slab of Si(001) with an otherwise unterminated 2×1 surface, band of the Si-H stretch of SiH bonded to Ge and two Si (one mode per cell) at the reacting site before the step H* + Cl* → HCl(g) (at the two atoms of one dimer (Si-H and Ge-Cl)), 2.4 nm² supercell
functional: r2SCAN+rVV10
mean length of the stretching bonds: 1.488 Å
Cartesian force constant between the bond's two atoms (along the bond): 16.6 eV/Å²

hydroxylated α-Al2O3(0001), with 15.3 bridging OH per nm², band of the Mo-F stretch of F bonded to Mo (mixed with the bend of OH bonded to two Al; the higher in wavenumber of 2 such; one mode per cell) at the reacting site before the step O-H* + O-MoF5* → (O)2MoF4* + HF (earlier: MoF6 binds at O-H and loses F as HF), 1.4 nm² cell
functional: PBEsol
mean length of the stretching bonds: 1.868 Å

α-cristobalite SiO2(101) with 4.9 single silanols per nm², band of the O-H stretch of weakly hydrogen-bonded OH bonded to Si (the higher in wavenumber of 2 such; one mode per cell) at the reacting site before the step O-HfCl3* + NH3 → O-HfCl2(NH2)* + HCl (earlier: HfCl4 binds at O-H and loses Cl as HCl), 1.6 nm² cell
functional: PBEsol
mean length of the stretching bonds: 0.977 Å

β-phase Si3N4 (0001) surface with areal densities of 6.0 NH2/nm² and 6.0 NH/nm², band of the symmetric N-H stretch of NH2 bonded to Si (one mode per cell) at the reacting site before the step N-HfCl3* + NH3 → N-HfCl2(NH2)* + HCl (earlier: HfCl4 binds at N-H and loses Cl as HCl), 1.5 nm² supercell
functional: r2SCAN+rVV10
mean length of the stretching bonds: 1.008 Å
Cartesian force constant between the bond's two atoms (along the bond): 43.0 eV/Å²

H-terminated Ge(110) (apart from the reaction site), band of the Ge-H stretch of GeH bonded to three Ge (2 modes per cell) at the reacting site after the step SiH3CH3(g) → SiH2CH3* + H* (at two bonded surface atoms (bare Ge and bare Ge)), 1.4 nm² supercell
functional: rev-vdW-DF2
remark: the product may have lower forms
mean length of the stretching bonds: 1.561 Å